{"formula": "ScRuRhIn", "sg": "F-43m", "xc": "r²SCAN", "CIELAB lightness L*": 72, "a* (CIELAB colour)": 4, "color parameter b*": 2, "metric chroma C*ab": 5}
{"formula": "Mg8Sn4Bi", "sg": "Pm-3m", "xc": "r²SCAN", "CIELAB lightness L*": 78, "a* (CIELAB colour)": -1, "color parameter b*": -11, "metric chroma C*ab": 11}
{"formula": "Mg2Pd7Sb2", "sg": "Imm2", "xc": "r²SCAN", "CIELAB lightness L*": 80, "a* (CIELAB colour)": 0.00, "color parameter b*": 8, "metric chroma C*ab": 8}
{"formula": "Mg8RuCu2", "sg": "Immm", "xc": "r²SCAN", "CIELAB lightness L*": 84, "a* (CIELAB colour)": 1, "color parameter b*": -2, "metric chroma C*ab": 2}
{"formula": "LaNi", "sg": "Pnma", "xc": "r²SCAN", "CIELAB lightness L*": 81, "a* (CIELAB colour)": 1, "color parameter b*": 1, "metric chroma C*ab": 1}
{"formula": "SrPdCu2Si", "sg": "Imm2", "xc": "r²SCAN", "CIELAB lightness L*": 78, "a* (CIELAB colour)": 0.00, "color parameter b*": 2, "metric chroma C*ab": 2}
{"formula": "ScHf3Zr3", "sg": "P63/m", "xc": "r²SCAN", "CIELAB lightness L*": 81, "a* (CIELAB colour)": -2, "color parameter b*": 1, "metric chroma C*ab": 2}
{"formula": "Ag2Au6Sb", "sg": "Cmmm", "xc": "r²SCAN", "CIELAB lightness L*": 90, "a* (CIELAB colour)": -2, "color parameter b*": 13, "metric chroma C*ab": 13}